Calculated properties

clean (110) surface of NiAl, F atom (bonded to Al of the surface) of adsorbed atomic F, coverage 1.08 × 10¹⁴ cm⁻² | r²SCAN ΔSCF on r²SCAN+rVV10 geometries (remark: its lab check passed, but had no case like this) | F 1s core-level binding energy (CLBE, Fermi-level reference, aligned to one measured peak): 683.21 eV
α-cristobalite SiO2(101) with 4.9 single silanols per nm², F atom (in F4P; bonded to P; F-P 1.55 Å; one of 2 alike) of reacted PF5 (split into F4HOP (with OH from the slab, with no bond to the surface) and F (on Si)), coverage 0.61 per nm² | HSE06 ΔSCF on r²SCAN+rVV10 geometries (remark: its lab check passed, but had no case like this; other products may be lower) | F 1s binding energy (referenced to the vacuum level of the adsorbate-free surface, calibrated to one measured line): 693.66 eV
bare Ru(0001), F atom (bonded to C, and to Ru of the surface; F-C 1.41 Å, F-surface Ru 2.41 Å) of intact adsorbed hexafluorobutadiene, coverage 0.99 per nm² | PBEsol ΔSCF on r²SCAN+rVV10 geometries (remark: its lab check passed, but had no case like this) | F 1s core-level binding energy (CLBE, Fermi-level reference, aligned to one measured peak): 685.77 eV
clean (100) surface of MgO, F atom (bonded to Mg of the surface; accepting an H bond from O) of reacted HF (split into F (on Mg) and H (on O)), coverage 0.71 × 10¹⁴ cm⁻² | HSE06 ΔSCF on r²SCAN+rVV10 geometries (remark: its lab check passed, but had no case like this; other products may be lower) | F 1s binding energy (referenced to the vacuum level of the adsorbate-free surface, calibrated to one measured line): 687.76 eV
hydroxylated m-HfO2(-111) with terminal and bridging OH coverages of 2.3 and 2.3 nm⁻², F atom (bonded to Hf of the surface) of intact adsorbed ClF3, coverage 0.76 × 10¹⁴ cm⁻² | HSE06 ΔSCF on r²SCAN+rVV10 geometries (remark: its lab check passed, but had no case like this; partly dissociated, with a bond stretched by over 18%; at best metastable, as a reacted form is lower; less sure, as electrons probably drifted into a level that the hole pulls down) | F 1s binding energy (referenced to the vacuum level of the adsorbate-free surface, calibrated to one measured line): 689.37 eV
Mo(110)-(2×1)-O (θ = 1/2, 3-fold hollow sites), F atom (bonded to 2 Mo of the surface; F-surface Mo 2.09 to 2.12 Å; one of 2 alike) of reacted NF3 (split into N (on Mo) and 3 × F (on Mo)), coverage 0.89 × 10¹⁴ cm⁻² | RPBE ΔSCF on r²SCAN+rVV10 geometries (remark: its lab check passed, but had no case like this; other products may be lower) | F 1s core-level binding energy (CLBE, Fermi-level reference, aligned to one measured peak): 683.80 eV
clean (100) surface of TiN, F atom (in F2S, which has no bond to the surface; bonded to S; one of 2 alike) of reacted SF6 (split into F2S (with no bond to the surface) and 4 × F (on Ti)), coverage 0.86 × 10¹⁴ cm⁻² | r²SCAN ΔSCF on r²SCAN+rVV10 geometries (remark: its lab check passed, but had no case like this; other products may be lower; a charge-transfer final state, so the main line may lie higher) | F 1s core-level binding energy (CLBE, Fermi-level reference, aligned to one measured peak): 686.10 eV
bare a-InGaZnO4 surface, F atom (bonded to Si, and to Ga of the surface) of intact adsorbed SiF4, coverage 0.86 × 10¹⁴ cm⁻² | PBEsol ΔSCF on r²SCAN+rVV10 geometries (remark: its lab check passed, but had no case like this; one small patch, and a learned potential made the glass) | F 1s binding energy (referenced to the vacuum level of the adsorbate-free surface, calibrated to one measured line): 691.42 eV
NiSi(010) (clean surface, Pnma indexing, b = shortest axis), F atom (bonded to Si of the surface; one of 3 alike) of reacted SF6 (split into F3S (on Ni) and 3 × F (on Si)), coverage 0.89 × 10¹⁴ cm⁻² | r²SCAN ΔSCF on r²SCAN+rVV10 geometries (remark: its lab check passed, but had no case like this; the thin slab distorts; the surface is metastable, as it has a lower form; other products may be lower) | F 1s core-level binding energy (CLBE, Fermi-level reference, aligned to one measured peak): 685.05 eV
Ir(111) surface with a 1/4 ML (2×2) oxygen overlayer in fcc hollow sites, F atom (bonded to C) of intact adsorbed CF, coverage 0.98 × 10¹⁴ cm⁻² | RPBE ΔSCF on r²SCAN+rVV10 geometries (remark: its lab check passed, but had no case like this; at best metastable, as a reacted form is lower; a bond of the surface opens) | F 1s core-level binding energy (CLBE, Fermi-level reference, aligned to one measured peak): 686.05 eV
bare α-Al2O3(0001), F atom (bonded to Si, and to Al of the surface; F-Si 1.89 Å, F-surface Al 1.76 Å) of intact adsorbed SiF4, coverage 0.73 per nm² | HSE06 ΔSCF on r²SCAN+rVV10 geometries (remark: its lab check passed, but had no case like this; partly dissociated, with a bond stretched by over 18%; a bond of the surface opens) | F 1s binding energy (referenced to the vacuum level of the adsorbate-free surface, calibrated to one measured line): 692.05 eV
amorphous SiO2 capped with amorphous HfO2, added F atom (bonded to 1 Si at 1.63 Å and 1 Hf at 2.33 Å with an angle of 125°; 0.1 Å into the amorphous HfO2 from the interface) at an O vacancy with added F (charge +1; 0.1 Å into the amorphous HfO2 from the interface) in a stack | PBEsol ΔSCF on HSE06 geometries (remark: atoms' shifts narrowly missed their lab check; one small model of the interface) | F 1s binding energy relative to the valence band maximum of amorphous HfO2, calibrated to one measured peak: 686.18 eV
HfO2/SiO2/(001) Si heterostructure, added F atom (bonded to 1 Si at 1.60 Å; 0.4 Å into the amorphous SiO2 from the Si/SiO2 interface at the channel's upper face) at a Si dangling bond (backed by two Si and one O) with added F (charge 0; 0.2 Å into the Si from the Si/SiO2 interface at the channel's upper face) in a stack | HSE06 ΔSCF (remark: atoms' shifts narrowly missed their lab check; one small model of the interface) | E_B(F 1s) relative to the Si VBM, calibrated with one experimental line: 685.12 eV
bare Co(0001), F atom (in F5Mo; bonded to Mo) of reacted MoF6 (split into F5Mo (on Co) and F (on Co)), coverage 1.19 per nm² | RPBE ΔSCF on r²SCAN+rVV10 geometries (remark: its lab check passed, but had no case like this; other products may be lower) | F 1s core-level binding energy (CLBE, Fermi-level reference, aligned to one measured peak): 683.57 eV
bare Cu(111), F atom (bonded to C; F-C 1.35 Å; one of 2 alike) of intact adsorbed hexafluorobutadiene, coverage 1.14 per nm² | RPBE ΔSCF on r²SCAN+rVV10 geometries (remark: its lab check passed, but had no case like this) | F 1s core-level binding energy (CLBE, Fermi-level reference, aligned to one measured peak): 686.58 eV
a-Si3N4 with 4.3 NH2/nm² and 4.3 NH/nm², F atom (bonded to Si of the surface; the higher in binding energy of 2 such) of reacted F2 (split into 2 × F (on Si)), coverage 0.86 × 10¹⁴ cm⁻² | r²SCAN ΔSCF on r²SCAN+rVV10 geometries (remark: its lab check passed, but had no case like this; one small patch, and a learned potential made the glass; the surface is metastable, as it has a lower form; other products may be lower) | F 1s binding energy (referenced to the vacuum level of the adsorbate-free surface, calibrated to one measured line): 690.04 eV
clean (001) face of TiSi2 in the C54 structure, F atom (bonded to Si and Ti of the surface) of reacted WF6 (split into F4W (on Si and Ti), F (on Si and Ti) and F (on Ti)), coverage 0.64 × 10¹⁴ cm⁻² | PBEsol ΔSCF on r²SCAN+rVV10 geometries (remark: its lab check passed, but had no case like this; the thin slab distorts; the surface is metastable, as it has a lower form; other products may be lower) | F 1s core-level binding energy (CLBE, Fermi-level reference, aligned to one measured peak): 685.82 eV
bare Al(111), F atom (in F5W; bonded to W, and to Al of the surface; one of 2 alike) of reacted WF6 (split into F5W (on Al) and F (on Al)), coverage 0.91 per nm² | r²SCAN ΔSCF on r²SCAN+rVV10 geometries (remark: its lab check passed, but had no case like this; other products may be lower) | F 1s core-level binding energy (CLBE, Fermi-level reference, aligned to one measured peak): 684.75 eV
Si0.5Ge0.5(100)-(2×1), with one H on each dimer atom, F atom (in C5H3F6O2; bonded to C; one of 6 alike) of reacted hexafluoroacetylacetone (enol) (turned into C5H3F6O2 (with H from the slab, on Si)), coverage 0.82 per nm² | HSE06 ΔSCF on r²SCAN+rVV10 geometries (remark: its lab check passed, but had no case like this; one random arrangement of the alloy; other products may be lower) | F 1s binding energy (referenced to the vacuum level of the adsorbate-free surface, calibrated to one measured line): 692.79 eV
bare CoSi2(111), ending in a Si-Co-Si trilayer, F atom (bonded to Si; one of 2 alike) of intact adsorbed SiF2, coverage 0.91 per nm² | PBEsol ΔSCF on r²SCAN+rVV10 geometries (remark: its lab check passed, but had no case like this) | F 1s core-level binding energy (CLBE, Fermi-level reference, aligned to one measured peak): 685.68 eV
chlorine-passivated Si(100)-2×1 surface with a single Cl on every dimer atom, F atom (bonded to Si of the surface; 1.4 Å below the adsorbate-free surface's top heavy atom) of reacted XeF2 (split into Xe (with no bond to the surface) and 2 × F (on Si)), coverage 0.85 × 10¹⁴ cm⁻² | PBEsol ΔSCF on r²SCAN+rVV10 geometries (remark: its lab check passed, but had no case like this; other products may be lower) | F 1s binding energy (referenced to the vacuum level of the adsorbate-free surface, calibrated to one measured line): 691.45 eV
clean, distorted cubic TaN(100) surface, F atom (bonded to Ta of the surface; one of 2 alike) of reacted XeF2 (split into Xe (on Ta) and 2 × F (on Ta)), coverage 0.65 × 10¹⁴ cm⁻² | r²SCAN ΔSCF on r²SCAN+rVV10 geometries (remark: its lab check passed, but had no case like this; the thin slab distorts; the surface is metastable, as it has a lower form; the slab is probably too thin, so it may be 0.4 eV off; other products may be lower) | F 1s core-level binding energy (CLBE, Fermi-level reference, aligned to one measured peak): 684.33 eV
model 2 of an amorphous SiO2 film on amorphous InGaZnO4, added F atom (bonded to 1 Ga at 1.92 Å and 1 In at 2.24 Å with an angle of 125°; 1.6 Å into the amorphous InGaZnO4 from the interface) at an O vacancy with added 2 F (charge 0; 2.9 Å into the amorphous InGaZnO4 from the interface) in a stack | PBEsol ΔSCF on HSE06 geometries (remark: atoms' shifts narrowly missed their lab check; one small model of the interface; includes a wider rearrangement of the stack) | F 1s binding energy relative to the valence band maximum of amorphous InGaZnO4, calibrated to one measured peak: 683.67 eV
AlN(0001) with 75% F coverage relative to the top-layer Al sites, surface F atom (bonded to Al; 0.2 Å below the adsorbate-free surface's top heavy atom) beside reacted HCl (split into Cl (on Al) and H (on F)), coverage 1.00 × 10¹⁴ cm⁻² | PBEsol ΔSCF on r²SCAN+rVV10 geometries (remark: its lab check passed, but had no case like this; the slab has an unscreened polarization field; the slab's own field lowers the top's lines by roughly 0.55 eV against the substrate's; other products may be lower) | F 1s binding energy (referenced to the vacuum level of the adsorbate-free surface, calibrated to one measured line): 690.81 eV